First-principles data

We ran transition-state theory on HSE06-D3(BJ)//r2SCAN+rVV10 with a ωB97M-V cluster correction on the reaction NH2* + aniline → NHPh* + NH3 (surface group's replacement) on NH₂-functionalized Si(100)-(2×1) with one NH₂/H pair on each dimer, identically oriented throughout the row (in-plane supercell area of 1.18 nm²) (remark: not checked against measurements) and found that its log10 of the rate constant of crossing the barrier in s⁻¹ (from the adsorbed state, 100 °C) is -7.8, its log10 of the rate constant of crossing the barrier in s⁻¹ (from the adsorbed state, 200 °C) is -3.6, its log10 of the rate constant of crossing the barrier in s⁻¹ (from the adsorbed state, 300 °C) is -0.9 and its log10 of the rate constant of crossing the barrier in s⁻¹ (from the adsorbed state, 400 °C) is 1.0.
We ran rev-vdW-DF2//r2SCAN+rVV10 on the etch step *MoO2 + *O → MoO3(g) (the Mo is an adatom, and takes O from the terrace) on Mo(110) + 0.9 O nm⁻² (terrace) (surface area of 1.12 nm² per cell) (remark: not checked against measurements; its electronic state is in doubt) and found that its activation barrier is 1.02 eV, its reverse barrier (from an intermediate) is 0.60 eV and its overall barrier (largest rise from any state to a later one, desorption included) is 6.92 eV.
When a 4-layer MoSe₂ slab with the stacking sequence AbA/BaB/AcA/CaC (stacking listed bottom to top, anions in uppercase) is calculated with DFT-LDA (remark: not checked against measurements), the valence band maximum relative to the vacuum above is -5.226 eV and the conduction band minimum relative to the vacuum above is -4.391 eV.
When a surface O atom (bonded to H and Si, and to Hf of the adsorbate; donating an H bond to Br; 0.3 Å below the adsorbate-free surface's top heavy atom) beside intact adsorbed HfBr4 on α-cristobalite SiO2(101) with 4.9 single silanols per nm² (coverage 0.61 per nm²) is calculated with r2SCAN+rVV10, the bond length O-H is 0.97 Å, the bond length O-Si is 1.67 Å, the bond length O-Hf (to the adsorbate) is 2.47 Å and the hydrogen-bond length from H to its acceptor (donated to Br) is 2.49 Å.
We ran optB88-vdW//rev-vdW-DF2 on NH2NH adsorbed on Ru(0001) precovered with 1.9 (EtCp) per nm² (1.59 nm² cell) (remark: the same calculation in rev-vdW-DF2 missed its lab check on clean surfaces; the clean surface's cell may differ in width) and found that its change in adsorption energy from the clean surface (positive if weaker) is 0.38 eV.
When solid Zr(C5Me5)(C7H15N2)(Me)2 (C7H15N2 has SMILES CCN=C[N-]C(C)(C)C) (molecular solid, space group P21/c, 4 f.u. per primitive cell, ordered approximation to the disordered crystal) is calculated with r2SCAN+rVV10//rev-vdW-DF2 (remark: the same calculation in rev-vdW-DF2 missed its lab check on differences between like compounds), the static sublimation energy (no vibrations) is 137.9 kJ/mol and the sublimation enthalpy at 298 K (estimated as the static energy minus 2RT) is 132.9 kJ/mol.
When an O atom (bonded to 1 In and 2 Ga; 3.74 Å from the defect) (the higher in coupling of 2 such) at interstitial H (charge +1; as a hydroxyl; nearest metals Ga at 2.3 Å, Ga at 2.3 Å, Ga at 2.5 Å, Ga at 2.9 Å and In at 3.2 Å) in In-Ga-O in the amorphous phase (In:Ga at. ratio 1:1) is calculated with LAK on r2SCAN geometries (remark: such values missed their lab check; a learned potential made the glass), the quadrupole coupling C_Q of ¹⁷O is 5.07 MHz.
We ran LAK on InHfCu₂ (Fm3̄m, #225) (remark: not checked against measurements) and found that its product ρλ of resistivity and mean free path (constant mean free path) is 12.6 ×10⁻¹⁶ Ω m².